PW91 gives PbBi2SnO6 (R3) a m_h* (harmonic average over directions) of 1.301 m0.